At the harmonic transition-state theory on rev-vdW-DF2 level, dissociation of adsorbed AlClI₂ into AlClI* and I* on Al-terminated NiAl(100) (remark: this method missed its lab check on barriers; no saddle, as the path falls straight to the products) shows a base-10 logarithm of the forward reaction rate constant in s⁻¹ at 200 °C of 12.9, a base-10 logarithm of the forward reaction rate constant in s⁻¹ at 300 °C of 12.8, a base-10 logarithm of the forward reaction rate constant in s⁻¹ at 400 °C of 12.8, a base-10 logarithm of the per-site reverse rate constant in s⁻¹ at 300 °C and unit coverages of 10.9 and a base-10 logarithm of the reactive sticking coefficient at 300 °C of 0.0.
According to harmonic transition-state theory on optB88-vdW//rev-vdW-DF2, Al(C₂H₅)₃* + ZrCl₄* → Al(C₂H₅)₃Cl* + ZrCl₃* on the Al-terminated (110) surface of D0₂₃ ZrAl₃ (remark: the same calculation in rev-vdW-DF2 missed its lab check on barriers; further bonds break past the saddle) has a base-10 logarithm of the per-site forward rate constant in s⁻¹ at 200 °C and unit coverages of -1.1, a base-10 logarithm of the per-site forward rate constant in s⁻¹ at 300 °C and unit coverages of 1.4, a base-10 logarithm of the per-site forward rate constant in s⁻¹ at 400 °C and unit coverages of 3.2 and a base-10 logarithm of the per-site reverse rate constant in s⁻¹ at 300 °C and unit coverages of 6.8.
According to harmonic transition-state theory on optB88-vdW//rev-vdW-DF2, the reaction IrCp(CO)2* → Ir(cyclo[CCHCHCHCH])(CO)2* + H* on Ir(111) precovered with 1.9 (Cp) per nm² (1.61 nm² surface supercell) (remark: the same calculation in rev-vdW-DF2 missed its lab check on clean surfaces' barriers; an adsorbate's ring lies on the surface, and has nearly left its metal; the layer has a lower arrangement that the search missed; may be too fast, as any rise to the separated fragments isn't counted) has a base-10 logarithm of the forward reaction rate constant in s⁻¹ at 200 °C of 7.2, a base-10 logarithm of the forward reaction rate constant in s⁻¹ at 300 °C of 8.4 and a base-10 logarithm of the forward reaction rate constant in s⁻¹ at 400 °C of 9.1.
According to harmonic transition-state theory on r²SCAN+rVV10//rev-vdW-DF2, the step Rh(acac)(CO)₂* → Rh(CO)₂* + acac* on an Rh(211) slab carrying 7.3 preadsorbed CO per nm² (1.78 nm² cell, acac: acetylacetonate) (remark: the same calculation in rev-vdW-DF2 missed its lab check on clean surfaces' barriers; the slab's lower magnetic state isn't used; may be too fast, as any rise to the separated fragments isn't counted) has a base-10 logarithm of the forward reaction rate constant in s⁻¹ at 200 °C of 4.7, a base-10 logarithm of the forward reaction rate constant in s⁻¹ at 300 °C of 6.2, a base-10 logarithm of the forward reaction rate constant in s⁻¹ at 400 °C of 7.2 and a log10 γ (reaction probability per gas-phase collision with the surface, no blocking by the layer, 300 °C) of 0.0.
At the harmonic transition-state theory on r²SCAN+rVV10//rev-vdW-DF2 level, the reaction N2H4* → 2 NH2* on Ru(10-15) precovered with 8.9 NH per nm² (1.35 nm² cell) (remark: the same calculation in rev-vdW-DF2 missed its lab check on clean surfaces' barriers; the layer rearranges into a higher form than its reference, and a lower one may exist) shows a base-10 logarithm of the forward reaction rate constant in s⁻¹ at 200 °C of 5.8, a base-10 logarithm of the forward reaction rate constant in s⁻¹ at 300 °C of 7.0, a base-10 logarithm of the forward reaction rate constant in s⁻¹ at 400 °C of 7.9 and a base-10 logarithm of the per-site reverse rate constant in s⁻¹ at 300 °C and unit coverages of -13.8.
According to harmonic transition-state theory on r²SCAN+rVV10//rev-vdW-DF2, the reaction RuCp2* → Ru(Cp)* + (Cp)* on Al-terminated RuAl(100) precovered with 6.2 CH3 per nm² (1.61 nm² surface supercell) (remark: the same calculation in rev-vdW-DF2 missed its lab check on clean surfaces' barriers; the saddle has no imaginary mode on a rigid slab; a lower path may have been missed; DFT didn't follow the whole path; may be too fast, as any rise to the separated fragments isn't counted) has a base-10 logarithm of the forward reaction rate constant in s⁻¹ at 200 °C of -12.3, a base-10 logarithm of the forward reaction rate constant in s⁻¹ at 300 °C of -8.0, a base-10 logarithm of the forward reaction rate constant in s⁻¹ at 400 °C of -4.9 and a log10 γ (reaction probability per gas-phase collision with the surface, no blocking by the layer, 300 °C) of -18.0.
According to harmonic transition-state theory on rev-vdW-DF2, *(CH₃)₃CNH₂ → *CH₃C(CH₂)(CH₃)NH₂ + *H on CH₂CHCHCH₂*-precovered Mo(110), 1.8 CH₂CHCHCH₂* nm⁻² (1.12 nm² surface supercell) (remark: this method missed its lab check on clean surfaces' barriers; the layer has a lower arrangement that the search missed; may be too fast, as any rise to the separated fragments isn't counted) has a base-10 logarithm of the forward reaction rate constant in s⁻¹ at 200 °C of 7.3, a base-10 logarithm of the forward reaction rate constant in s⁻¹ at 300 °C of 8.2 and a base-10 logarithm of the forward reaction rate constant in s⁻¹ at 400 °C of 8.8.
According to harmonic transition-state theory on optB88-vdW//rev-vdW-DF2, Hf(CH₃O)* → Hf* + CH₃O* on the Hf/N-terminated HfN(100) surface (remark: the same calculation in rev-vdW-DF2 missed its lab check on barriers) has a base-10 logarithm of the forward reaction rate constant in s⁻¹ at 200 °C of -1.1, a base-10 logarithm of the forward reaction rate constant in s⁻¹ at 300 °C of 1.2, a base-10 logarithm of the forward reaction rate constant in s⁻¹ at 400 °C of 2.9 and a base-10 logarithm of the per-site reverse rate constant in s⁻¹ at 300 °C and unit coverages of 6.8.